At the ωB97M-V//ωB97X-D3(BJ) level, the gas-phase dissociative ionization e⁻ + ZnMe(NMe2) → Zn(NMe2) + CH3⁺ + 2 e⁻ (remark: not checked against measurements) shows a thermochemical threshold energy at 0 K of 13.01 eV.

According to r²SCAN-D4//ωB97X-D3(BJ), the gas-phase dissociative ionization e⁻ + P(OMe)2 → P(OMe)⁺ + OCH3 + 2 e⁻ (remark: not checked against measurements) has a thermochemical threshold energy at 0 K of 11.43 eV.

According to r²SCAN-D4//ωB97X-D3(BJ), the gas-phase dissociative ionization e⁻ + SiH3(iPr-amd) → SiH3 + iPr-amd⁺ (rearranged) + 2 e⁻ (iPr-amd: N,N'-diisopropylacetamidinato) (remark: not checked against measurements) has a thermochemical threshold energy at 0 K of 9.22 eV.

At the ωB97M-V//ωB97X-D3(BJ) level, the gas-phase dissociative electron attachment e⁻ + ZnEt(SiMe3) → ZnEt⁻ + SiMe3 (remark: not checked against measurements) shows a thermochemical threshold energy at 0 K of 2.12 eV.

According to r²SCAN-D4//ωB97X-D3(BJ), the gas-phase dissociative ionization e⁻ + NiHCl → NiH + Cl⁺ + 2 e⁻ (remark: not checked against measurements) has a thermochemical threshold energy at 0 K of 16.73 eV.

At the ωB97M-V//ωB97X-D3(BJ) level, the gas-phase ion-pair formation e⁻ + SeH(NMe2) → Se(NMe2)⁺ + H⁻ + e⁻ (remark: not checked against measurements) shows a thermochemical threshold energy at 0 K of 9.71 eV.

At the CCSD(T)//ωB97X-D3(BJ) level, the gas-phase dissociative ionization e⁻ + CH2OMe → HCHO + CH3⁺ + 2 e⁻ (parent molecule: methoxymethyl radical) (remark: not checked against measurements) shows a thermochemical threshold energy at 0 K of 10.10 eV.

At the PBE0-D3(BJ)//ωB97X-D3(BJ) level, the gas-phase dissociative ionization e⁻ + IrCp(C4H6) → IrCp⁺ + 1,3-C4H6 + 2 e⁻ (ligand: butadiene) (remark: not checked against measurements) shows a thermochemical threshold energy at 0 K of 11.24 eV.